Simulation summary

Crystal  Case  Method  Remark  Result
a Si dangling bond (backed by three O) near the interface of SiO2 on Si(110)  4.3 Å into the amorphous SiO2 from interface 2, total charge 0, reaction: Si-H + HF → Si-F + H2  RPBE  one path at one site in one model; not checked against measurements  E(TS) w.r.t. isolated passivated site (q = 0) + gas-phase HF 1.77 eV; ΔE of the final state (reference: passivated site alone at q = 0 and free HF) -0.72 eV; reaction energy referenced to isolated reactants, with the products fully separated -1.11 eV
•Ga≡N3 defect near the interface of SiO2 on polar-face GaN  0.7 Å into the GaN from interface 1, the Ga face, (0001), of GaN against SiO2, total charge 0, reaction: among the atoms of Ga-H + HF, a step that breaks Ga-H and F-H and forms Ga-F, Ga-H and H-H  HSE  one path at one site in one model; a more direct path may be much lower; an end point may not be fully relaxed; r2SCAN's zero-point terms may not suit the hybrids; not checked against measurements  E(TS) w.r.t. isolated passivated site (q = 0) + gas-phase HF -0.32 eV